First-principles data

DFT-PBEsol predicts that MnCo4Ga3 in P4/mmm (remark: doubtful) has a magnetization M of 0.6 Bohr magnetons per atom.
DFT-PBEsol predicts that BaGd2Se3 in No. 12 has a magnetization M of 0.0 Bohr magnetons per atom.
DFT-PBEsol gives Pt3Mn4 in No. 146 (remark: not the ground state) a magnetization M of 2.1 Bohr magnetons per atom.
DFT-PBEsol predicts that Fe5Ga2Si in I4/mmm (-0.75% biaxial strain in the (001) plane) has a magnetization M of 0.3 Bohr magnetons per atom.
DFT (r2SCAN) predicts that UPt2In in No. 225 (remark: not the ground state) has a magnetization M of 0.5 Bohr magnetons per atom.
DFT-PBEsol gives Fe3RuNi8 in No. 12 a magnetization M of 1.1 Bohr magnetons per atom.
DFT-PBEsol predicts that CoNiRu in P3m1 has a magnetization M of 0.6 Bohr magnetons per atom.
WC predicts that Fe4Ir2GaGe in No. 115 has a magnetization M of 1.2 Bohr magnetons per atom.
MGGAC gives Fe2Pt in C2/m (at 3 GPa) a magnetization M of 2.1 Bohr magnetons per atom.
rev-vdW-DF2 predicts that FeGeO2 in No. 8 has a magnetization M of 0.0 Bohr magnetons per atom.
DFT-PBEsol gives K2NiCl4 in I4/mmm a magnetization M of 0.1 Bohr magnetons per atom.
hybrid DFT (HSE06) predicts that Al2CrTeO8 in Cmmm has a magnetization M of 0.2 Bohr magnetons per atom.
SOGGA predicts that Mn2FeCoC4 in No. 82 (-3.6% uniaxial strain along [001], other dimensions held) has a magnetization M of 0.1 Bohr magnetons per atom.
DFT-PBEsol gives FeCu2Co2Pt4 in No. 8 a magnetization M of 0.9 Bohr magnetons per atom.
DFT (LDA) predicts that B2 CoFe has a magnetization M of 2.2 Bohr magnetons per atom. In the lab, CoFe (Pm-3m) shows a saturation moment per atom of 2.4 μB (nearly complete atomic order).
PBEsol+SOC gives CaRh2O6 in No. 162 (on the lattice of SrRh2O6) a magnetization M of 0.3 Bohr magnetons per atom.
r2SCAN+rVV10 gives FeSi in No. 14 a magnetization M of 0.5 Bohr magnetons per atom. Experimentally, FeSi (phase not stated) has a saturation moment per atom of 0.1 μB (5 K, disordered alloy, per Fe atom, magnetisation measurements).
BLYP gives BaCo2Si in No. 59 a magnetization M of 0.6 Bohr magnetons per atom.
DFT-PBEsol predicts that WCo4Rh4 in No. 8 (-1% biaxial strain in the (100) plane) has a magnetization M of 0.6 Bohr magnetons per atom.
DFT-PBEsol gives PrFeSiGe in Amm2 (-3% uniaxial strain along [001]) a magnetization M of 0.5 Bohr magnetons per atom.
DFT-PBEsol predicts that Nb4W2CoPt in No. 166 has a magnetization M of 0.1 Bohr magnetons per atom.
hybrid DFT (HSE06) gives Fe3IrSi4 in No. 146 a magnetization M of 0.6 Bohr magnetons per atom.
MS0 predicts that NiO2 in P42/mnm has a magnetization M of 0.0 Bohr magnetons per atom.
DFT-PBEsol gives Ni5CoCu4Bi2 in No. 8 a magnetization M of 0.2 Bohr magnetons per atom.